Computed values

At the optB88-vdW//rev-vdW-DF2 level, AlF_ads on iridium (111) (remark: the same calculation in rev-vdW-DF2 missed its lab check on binding energies) shows an adsorption free energy in the harmonic approximation at 200 °C and 10 Pa of -2.15 eV, an adsorption free energy in the harmonic approximation at 300 °C and 10 Pa of -1.92 eV and an adsorption free energy in the harmonic approximation at 400 °C and 10 Pa of -1.69 eV.
At the r2SCAN with a full core hole level, an O atom (neighbours Ga at 1.85 Å (which has 4 O), Ga at 1.96 Å (5 O), In at 2.16 Å (5 O)) in amorphous InGaZnO4 (defect-free, quenched sample 1, 1 eV broadening, energy scale calibrated to ZnO's measured peak) (remark: not checked against measurements; a learned potential made the glass) shows a σ_peak (O K-edge absorption, 1st of 2 peaks) of 1.27 Mb and a maximum cross-section σ_max of O K-edge absorption peak 2 of 2 of 0.44 Mb.
According to PBEsol + Boltzmann transport with a constant relaxation time, Nb3Si2 in P4/mbm, No. 127 (cell and coordinates from the r²SCAN meta-GGA) (remark: the same calculation in r2SCAN missed its lab check on Hall coefficients for a constant mean free path) has an initial slope dρ_H/dB of the ordinary Hall resistivity for B ∥ a at 295 K (negative if electron-like) of -4.13 ×10⁻¹⁰ m³/C, a weak-field ordinary Hall constant at 295 K for a c-axis field (positive if hole-like) of -5.22 ×10⁻¹⁰ m³/C and an orientationally averaged weak-field ordinary Hall coefficient at 295 K of -4.49 ×10⁻¹⁰ m³/C.
At the rev-vdW-DF2 level, CCC_ads on ruthenium (10-15) (remark: this method missed its lab check) shows an energy of formation from CH4(g) and H2(g) of 3.87 eV.
At the RPBE//rev-vdW-DF2 level, the reaction Ti(C2H5)F3* → TiF3* + C2H5* on Al-terminated γ-TiAl(110) (remark: this method puts whole depositions too far uphill; may include the slab's own magnetism) shows a reaction energy at infinite separation of the adsorbed species of 0.42 eV.
At the r2SCAN+rVV10 level, a single Ru adatom on Cu(111) with Co in a quarter of its top layer (remark: not checked against measurements; a lower route may have been missed; the added element's arrangement is assumed) shows a minimum activation energy for surface diffusion by hopping of 0.590 eV.
According to RPBE//rev-vdW-DF2, fluorite-type ScH2 in Fm-3m (remark: not checked against measurements) has a formation energy from the elements of -0.58 eV atom⁻¹. Experiment gives it a formation enthalpy of -200 kJ/mol.
According to transition-state theory on r2SCAN+rVV10, the reaction Ru(tmm)(CO)3 → Ru(tmm)(CO)2* + CO (Ru(tmm)(CO)3 = tricarbonyl(trimethylenemethane)ruthenium) at a full inhibitor layer of butanethiol (bound by BuSH + OH* → C4H9S* + H2O; 2.7 per nm²) on amorphous TiO2 surface bearing 4.1 OH groups per nm² (in-plane cell area 1.46 nm², pressure of the gas 10 Pa) (remark: not checked against measurements; one patch of a glass that a learned potential made; with estimated vibrations) has a log10 of the net rate per site in s⁻¹ at 150 °C, for this reaction in the absence of competing ones of -16.5, a log10 of the net rate per site in s⁻¹ at 250 °C, for this reaction in the absence of competing ones of -13.5 and a log10 of the net rate per site in s⁻¹ at 350 °C, for this reaction in the absence of competing ones of -11.5.
At the PBE0-D3(BJ)//ωB97X-D3(BJ) level, the gas-phase ion-pair formation e⁻ + NHtBu → tBu⁺ + NH⁻ + e⁻ (parent molecule: tert-butylaminyl radical) (remark: not checked against measurements) shows a thermodynamic threshold energy at 0 K of 9.71 eV.
At the r2SCAN+rVV10 level, the monoclinic HfO2 (P21/c) (101) surface (with water at a chemical potential of -1.0 eV from a free molecule's energy at 0 K, lowest termination found) (remark: not checked against measurements) shows a water coverage of 4.9 H2O per nm².
According to PBEsol (partly with r2SCAN force constants) + T-matrix and Boltzmann transport, interstitial Ni in MgO in Fm-3m (neutral) (remark: the same calculation in r2SCAN missed its lab check; rough, as an atom is too loosely held to be harmonic) has a critical defect density nc for a 10% loss of lattice thermal conductivity (LTC) at 300 K of 9.7e+18 cm⁻³ and a critical defect density nc for a 50% loss of lattice thermal conductivity (LTC) at 300 K of 1.2e+20 cm⁻³.
At the r2SCAN on r2SCAN+rVV10 geometries level, a Mo atom (in Cl2H2MoNO; bonded to O, N and 2 Cl, and to O of the surface) of the adsorbed product of the step O-MoOCl3* + NH3 → O-MoOCl2(NH2)* + HCl (earlier: MoOCl4 binds at O-H and loses Cl as HCl) on (101) surface of α-cristobalite SiO2 with a single-silanol density of 4.9 nm⁻² (at a coverage of 0.61/nm²) (remark: the product may have lower forms; less sure, as electrons probably drifted into a level that the hole pulls down) shows a q_Bader(Mo) with the core hole (hole charge included) of 2.21 e and an adsorbate Bader electron gain in the core-hole state (overstates charge transfer) of 0.33.
According to r2SCAN with HSE06 band edges, a Co substitutional on Ga in zinc-blende GaP (remark: less sure for a partly filled d or f shell; a charge may not be stable; this method missed its lab check) has a trap level Et − Ev (2+/0) of 0.04 eV and a trap depth Ec − Et (2+/0) of 2.22 eV.
At the r2SCAN-D4//PBE0-D3(BJ) level, the gas-phase reaction TeH(iBu) → TeH + iBu (remark: spin-orbit coupling is treated only roughly) shows a bond dissociation enthalpy (BDE) at 298 K of 196.7 kJ/mol.
At the DFT (PBEsol) level, the coincidence interface of Cu(111) with Al-terminated wurtzite AlN(0001) (lattices matched 13:9 by surface cells, in-plane rotation 13.9°, AlN lattice strained to fit by -2.2% and -2.2%) (remark: not checked against measurements; an idealized interface) shows a W_sep for cleavage within the Cu, interfacial Cu layer left on the interface of 2.93 J/m².
At the hybrid DFT (HSE06) level, wurtzite AlN with Sc on 41.7% of the cation sites, with the dopants filling adjacent basal planes in turn (stress-free, Al28Sc20N48 cell) shows a piezoelectrically stiffened longitudinal sound velocity along the c axis of 8.95 km s⁻¹.